DFT results

a free-standing (0001) film of 7 cation layers cut from wurtzite (P63mc) ZnO, 2×2 cell, with 2 × (OH⁻ added on the positive face and H⁺ added on the negative face), doped with 1 Be for Zn per 36 Å² cell, dopants in the outermost cation layer at the polarization's positive face
functional: r²SCAN+rVV10
remark: not checked against measurements
mean change on doping in the bond vectors of cation layer 7, counted from the polarization's positive face: 0.00 Å

the reaction Ir(MeCp)(cod)* → Ir(MeCp)* + cod* on Ir(111) precovered with 3.7 NH per nm², 1.61 nm² cell, cod: 1,5-cyclooctadiene
functional: optB88-vdW//rev-vdW-DF2
remark: the same calculation in rev-vdW-DF2 missed its lab check on clean surfaces' barriers; the layer has a lower arrangement that the search missed; the layer rearranges into a higher form than its reference, and a lower one may exist; the search may have missed a lower arrangement of the layer; the path may rise further; only an estimate, as no saddle converged
reaction barrier measured from the adsorbed reactant: 2.53 eV
transition-state energy relative to the gas-phase reactant: 1.26 eV

wurtzite AlN (P6$_3$mc), point defect $\mathrm{Cr_{Al}}$, orientation-averaged, defect charge -1, spin moment 4 μ$_B$, concentration 1·10²⁰ cm⁻³, neglecting scattering by free electrons and holes
functional: PBEsol (partly with r²SCAN force constants) + T-matrix and Boltzmann transport
remark: the same calculation in r2SCAN missed its lab check on dopants that give free carriers; the defect's scattering is probably a little low; leaves out scattering by the defect's spin or reorientation; sensitive to a small gap between the defect's levels
LTC at room temperature with the defect modelled solely by changes in interatomic force constants: 127 W m⁻¹ K⁻¹

HfZrO$_4$ (Pc), ($\mathrm{N_{O}}$–$\mathrm{Y_{Zr}}$) defect complex, polar orthorhombic phase, Hf and Zr in alternate (001) planes, charge +3, at a 3-fold site of O, C1 symmetry, local vibrational mode: the 2nd highest of 2, mainly a stretch of O-N
functional: r2SCAN
remark: its lab check passed, but had no case like this
ν$_{harm}$(¹⁵N) − ν$_{harm}$(¹⁴N) for isotopic substitution of the defect N: -20.4 cm-1
harmonic wavenumber shift Δν for ¹⁸O-for-¹⁶O substitution at one oxygen atom 1.36 Å from the defect's nitrogen: -15.9 cm-1

the intermediate in the aqueous cleavage of the Sn-O bond of Sn(OH)3-OSn(OH)2CH3 (a cluster model of a tin-oxo resist) by HCl, 3 further explicit waters, etchant at 1 mol/L, its parts already together, a path on which the metal first binds the new group; at this point: with the bond whole and a new group other than water on the metal
functional: ωB97M-V/SMD//B3LYP-D4
Sn-O Wiberg bond order (bond to the leaving group): 0.39

amorphous In-Ga oxide (In:Ga = 1:5), O atom (neighbours Ga at 1.85 Å (which has 4 O), Ga at 1.89 Å (4 O), Ga at 1.89 Å (4 O)), defect-free, quenched sample 4, 1 eV broadening, energy scale calibrated to ZnO's measured peak
functional: r²SCAN with half a core hole
remark: not checked against measurements; a learned potential made the glass
absolute height of the 1st of 3 peaks in the oxygen K-edge absorption spectrum: 1.48 Mb
oxygen K-edge photoabsorption cross section at peak 2 of 3: 1.07 Mb
O K-edge XANES peak cross-section (peak 3 of 3): 0.49 Mb

the aqueous cleavage of the Sc-O bond of Sc(OH)2(H2O)-OSc(OH)2(H2O) (a cluster model of Sc2O3) by acid hydrolysis with H3O⁺, 3 further explicit waters, etchant at 1 mol/L, hydrolysis
functional: PBE0-D3(BJ)/SMD//B3LYP-D4
remark: this method missed its lab check; the change with temperature is unreliable; the metal has fewer neighbors than in many solids, so may react far more easily than its film; the metal may hold too few waters; ωB97M-V's barriers on metals are below measured ones; forms with a further bridge, which can be much lower, were left out
log10 of the per-bond transition state theory rate in s⁻¹ at 80 °C in 1 M etchant: 6.6
log10 of the per-bond transition state theory rate in s⁻¹ at 160 °C in 1 M etchant: 7.5

α-cristobalite SiO2(101) with 4.9 single silanols per nm², reaction O-H* + ZrCl4 → O-ZrCl3* + HCl (first ligand exchange), 1.63 nm² cell
functional: RPBE//r²SCAN+rVV10
remark: r2SCAN+rVV10 missed its lab check on barriers; a lower path may exist; the saddle may be that of another motion
activation barrier, largest rise from a minimum to a saddle: 0.56 eV
E$_{TS}$ relative to separated reactants: 0.75 eV